Simulation summary

Crystal	Symmetry	Case	Theory	Remark	Result
gas-phase reaction Ca(acac)2 → Ca(acac) + acac	-	acac: acetylacetonato	CCSD(T)//PBE0-D3(BJ)	not checked against measurements	bond dissociation energy at 298 K (as an enthalpy) 515.2 kJ mol⁻¹
bare W(110) versus amorphous Si$_3$N$_4$ with 4.3 NH$_2$ and 4.3 NH per nm²	-	initial uptake of HfCl4 after the inhibitor 1-hexyne (100 Pa; a layer with a one-molecule gap in each cell wherever it stays), precursor at 10 Pa	transition-state theory on optB88-vdW//r2SCAN+rVV10 (no better than guessing on published processes)	r2SCAN+rVV10 missed its lab check on sticking probabilities; first steps on ideal surfaces, not a film's selectivity; one patch of a glass that a learned potential made; the limits are for a further step that takes 1 s or no time; the slab has a lower form; this approach missed its lab check on selectivity; uptake on Si3N4 may be too high; uptake on W(110) is rough	lower limit of log10 r$_{uptake}$(W(110)) − log10 r$_{uptake}$(Si$_3$N$_4$) at 150 °C -18.6; lower limit of log10 r$_{uptake}$(W(110)) − log10 r$_{uptake}$(Si$_3$N$_4$) at 250 °C -18.5; lower limit of log10 r$_{uptake}$(W(110)) − log10 r$_{uptake}$(Si$_3$N$_4$) at 350 °C -18.3; upper bound of log_10(r_W(110)/r_Si$_3$N$_4$), r = uptake rate, at 150 °C -16.1; upper bound of log_10(r_W(110)/r_Si$_3$N$_4$), r = uptake rate, at 250 °C -13.9; upper bound of log_10(r_W(110)/r_Si$_3$N$_4$), r = uptake rate, at 350 °C -12.3
interstitial C solute at the asymmetric Σ75 CSL boundary (3 -4 0)/(2 -11 10) (misorientation angle 52.2°) in CsCl-structure NiAl	-	site ranked 2 of 108 from the most stable by a learned potential, 0.81 solute atoms per nm²	r2SCAN	may depend on the cell's size	shortest C–Ni interatomic distance 1.96 angstrom; atomic volume of the C solute (Voronoi) 8.7 Å³
wurtzite AlN with La on 16.7% of the cation sites	-	(0001) film at -3% biaxial strain, one quasi-random Al40La8N48 cell, uniform polarization reversal through the layered hexagonal structure	r2SCAN	not checked against measurements	energy barrier for polarization reversal 482.9 meV per formula unit; energy difference between the reversed and initial states at fixed dopant positions 10.7 meV per formula unit; P$_s$ along c (ΔP/2) 135.4 μC/cm²
reduced-density amorphous InGaZnO$_4$ (ρ = 4.75 g cm⁻³)	-	O atom (bonded to 2 In and 1 Ga at 1.91 to 2.14 Å), defect-free, quenched sample 2	LAK on r2SCAN geometries	such values missed their lab check; a learned potential made the glass	¹⁷O quadrupolar coupling constant C_Q 3.87 MHz
Ge-doped rocksalt AlN with Ge on 12.5% of cation sites and charge-compensating cation vacancies on 4.17%	-	stress-free, one quasi-random Al40Ge6N48 cell	r2SCAN+rVV10	the same calculation in HSE06 missed its lab check	calculated band-gap energy (counting any defect levels) 3.21 eV
bare Ru(0001) slab	-	surface Ru atom (bonded to H and 9 Ru, and to S of the adsorbate; 0.1 Å above the adsorbate-free surface's top heavy atom) beside reacted HexSH (split into C6H13S (on Ru) and H (on Ru)), coverage 0.99 per nm²	r2SCAN ΔSCF on r2SCAN+rVV10 geometries	its lab check passed, but had no case like this; other products may be lower	ruthenium 3d5/2 electron binding energy below the Fermi level after calibration against a single experimental peak 279.77 eV; Ru 3d5/2 core-level shift with respect to the substrate line -0.23 eV; initial-state term of ΔE$_B$(Ru 3d5/2) relative to the substrate line -0.21 eV; relaxation contribution to the Ru 3d5/2 chemical shift with respect to the substrate peak -0.02 eV
AlNi$_4$Zr$_5$	P4/m, #83	r2SCAN structure	PBEsol + Boltzmann transport with a constant relaxation time	the same calculation in r2SCAN missed its lab check on Hall coefficients for a constant mean free path	ordinary Hall coefficient for B ∥ a and ω$_{cτ}$ ≪ 1 at 295 K (R$_H$ < 0 for electrons) 3.58 ×10⁻¹⁰ m³/C; normal Hall coefficient at 295 K in a weak magnetic field parallel to c (negative for n-type conduction) 4.64 ×10⁻¹⁰ m³/C; orientationally averaged weak-field ordinary Hall coefficient at 295 K 3.93 ×10⁻¹⁰ m³/C